Calculated properties

vdW-DF2 run on GeH4 adsorbed on the clean TiN(100) surface, coverage 0.86 × 10¹⁴ cm⁻², molecular state (remark: the same calculation in r2SCAN+rVV10 missed its lab check; the program warned about an electronic state) finished: adsorption energy (negative if bound) = -0.30 eV
PBEsol ΔSCF on r2SCAN+rVV10 geometries run on Si(100)-(2×1), with one OH and one H on each dimer, and every OH on the same side of the row, N atom (in C8H25N4Zr; bonded to H, 2 C and Zr; donating an H bond to O) of reacted Zr(NMe2)4 (turned into C8H25N4Zr (with H from the slab, on O)), coverage 0.85 per nm² (remark: its lab check passed, but had no case like this; other products may be lower) finished: nitrogen 1s ionisation energy referred to the adsorbate-free surface's vacuum level after calibration against a single measured line = 404.31 eV
DFT-HSE06 run on wurtzite GaN (P6_3mc), complex formed by nitrogen-site fluorine and a gallium vacancy (F_N–V_Ga), charge 0, spin 1/2, about C1 symmetry, nucleus: N with 3 Ga at 1.92 to 1.93 Å, with the most spin finished: p-orbital spin population in the atom's PAW sphere = 0.539 electrons
r2SCAN+rVV10 run on hydroxylated m-HfO2(001) with 7.6 bridging OH/nm², band of the Si-O stretch of O bonded to two Hf and Si (mixed with the skeletal bend at Si bonded to three C and O; one mode per cell) at the reacting site after the step O-H* + SiMe3(NMe2) → O-SiMe3* + HNMe2, cell covering 1.1 square nanometres (remark: such values missed their lab check in r2SCAN+rVV10; the product may have lower forms) finished: harmonic vibrational wavenumber ν̃ = 892 cm^-1, ω_harm (D in place of H) = 879 cm^-1
ωB97M-V/SMD//B3LYP-D4 run on first transition state in the aqueous cleavage of the Si-Ge bond of Si(OSiH3)(GeH3)2-GeH3 (a cluster model of SiGe under its native oxide) by HF, 3 further explicit waters, etchant at 1 mol/L, associative path; at this point: Si-F forms and 2 H transfers finished: Si-Ge WBO (bond to leaving group) = 0.94, IAO-derived charge of the silicon center = 0.66 e, intrinsic atomic orbital (IAO) charge of the departing germanium = 0.21 e, Wiberg index for the partially formed Si-F bond = 0.28
DFT-HSE06 run on monoclinic Ga2O3, chromium interstitial defect (Cr_i) (remark: a lower state may be missing; less sure for a partly filled d or f shell; the host's gap may be too narrow; this method missed its lab check) finished: charge-state transition level (+4/+3) referenced to the VBM = 0.89 eV, charge-state transition level (+4/+3) under the CBM = 3.33 eV, charge-state transition level (+3/+2) referenced to the VBM = 3.55 eV, charge-state transition level (+3/+2) under the CBM = 0.67 eV
transition-state theory on rev-vdW-DF2//r2SCAN+rVV10 run on amorphous TiO2 surface with an OH density of 4.1 nm⁻², reaction O-H* + Ti(NMe2)4 → O-Ti(NMe2)3* + HNMe2 (Ti(NMe2)4 = tetrakis(dimethylamido)titanium) at a full inhibitor layer of aniline (bound by aniline + OH* → C6H6N* + H2O; 2.7 per nm²), less one molecule per cell,, lateral cell area 1.46 nm², under 10 Pa of gas (remark: not checked against measurements; one patch of a glass that a learned potential made; with estimated vibrations) finished: log10 of net reaction events per site per second at 150 °C, disregarding competing reactions = 1.5, log10 of net reaction events per site per second at 250 °C, disregarding competing reactions = 0.4, log10 of net reaction events per site per second at 350 °C, disregarding competing reactions = -0.4
LAK on r2SCAN geometries run on amorphous mixed oxide of indium, gallium and zinc in the atomic proportions 2:1:3, O atom (bonded to 2 In, 1 Ga and 1 Zn; 3.76 Å from the defect) at interstitial H (charge +1; as a hydroxyl; nearest metals Zn at 2.3 Å, In at 2.3 Å, Zn at 2.4 Å, Ga at 2.7 Å and Zn at 3.0 Å) (remark: such values missed their lab check; a learned potential made the glass) finished: C_Q (e²qQ/h) of ¹⁷O = 2.94 MHz
harmonic transition-state theory on rev-vdW-DF2 run on surface reaction H2O(ads) + Cl(ads) → HCl(ads) + OH(ads) on Al/Co-terminated CoAl(110) (remark: this method missed its lab check on barriers) finished: log10 of the site-normalized forward rate constant in s⁻¹ at unit coverages, 200 °C = 2.9, log10 of the site-normalized forward rate constant in s⁻¹ at unit coverages, 300 °C = 4.6, log10 of the site-normalized forward rate constant in s⁻¹ at unit coverages, 400 °C = 5.8, log10(k_rev/s⁻¹) at 300 °C, per site at unit coverages = 11.0
r2SCAN ΔSCF on HSE06 geometries run on amorphous In2O3 capped with amorphous HfO2, O atom (bonded to 3 In at 2.11 to 2.18 Å; 3.8 Å into the amorphous In2O3 from the interface) in a stack (remark: atoms' shifts narrowly missed their lab check; one small model of the interface) finished: ΔEB(O 1s) referenced to the average line position inside the a-In2O3 layer = -0.24 eV
r2SCAN ΔSCF on r2SCAN+rVV10 geometries run on bare Co(0001), C atom (in C2H5S; bonded to 3 H and C) of the adsorbed product of the step EtSH → SEt* + H* (EtSH dissociates at a bond to H), coverage 1.19 per nm² (remark: not checked against measurements; the product may have lower forms; the hole is probably overscreened in this small cell) finished: core-level C 1s binding-energy shift (relative to C bonded to 3 H and C in gaseous EtSH, after adding the adsorbate-free surface's work function) = -0.96 eV, final-state (screening) part of the C 1s shift (relative to C bonded to 3 H and C in gaseous EtSH, after adding the adsorbate-free surface's work function) = -2.11 eV
harmonic transition-state theory on r2SCAN+rVV10//rev-vdW-DF2 run on the reaction CH3NH2* → CH2NH2* + H* on Cu(111) (remark: the same calculation in rev-vdW-DF2 missed its lab check on barriers) finished: log10 of the forward rate constant in s⁻¹ at 200 °C = -1.8, log10 of the forward rate constant in s⁻¹ at 300 °C = 0.8, log10 of the forward rate constant in s⁻¹ at 400 °C = 2.7, log10(k_rev/s⁻¹) at 300 °C, per site at unit coverages = 7.0, base-10 logarithm of the reactive sticking coefficient at 300 °C = -7.3
r2SCAN-D4//ωB97X-D3(BJ) run on gas-phase dissociative ionization e⁻ + Ga(C5Me5)Me2 → GaMe2 + C5Me5⁺ + 2 e⁻ (remark: not checked against measurements) finished: minimum energy thermochemically required for the reaction at 0 K = 9.12 eV
RPBE run on W self-adatom on W(110) with 25 at.% Pd in the outermost layer (remark: the same calculation in r2SCAN+rVV10 missed its lab check on metal adatoms; the added element's arrangement is assumed) finished: adatom adsorption energy E_ads (gas-phase atom as zero, negative if bound) = -6.302 eV
DFT-r2SCAN run on Ni2Si (Pnma), Ni on Si's site paired with one Si vacancy (remark: this method missed its lab check on diffusion in compounds; uses lower magnetic states in which it wasn't relaxed) finished: defect formation energy (effective), E_f^eff, for the on-stoichiometry crystal at 300 °C = 1.88 eV
rev-vdW-DF2 run on gaseous SiI4, from the crystal with space group Pa-3, 8 formula units per primitive cell finished: dipole moment = 0.00 D, lowest ω_harm = 55 cm^-1, mean Si–I bond distance = 2.454 Å